tetragonal CoAgAl2 (110) [P4/mmm], 4.0 Å slab
functional: LDA
remark: doubtful: it includes the strain energy of another functional's geometry
surface energy σ: 1.8 J/m2

fcc Pt (001), 6.0 Å slab
functional: MACE-MPA-0 (machine-learned potential)
surface energy σ: 1.9 J/m2
experiment: Pt (Fm-3m): mean surface energy 2.28 J/m² (solid at melting point)

tetragonal MgHg2Te3 [I-4m2]
functional: r²SCAN
me*: 0.05 m_e

hexagonal CoAgCu2 (11-20) [P-6m2], 5.2 Å slab
functional: PBEsol
surface energy σ: 1.6 J/m2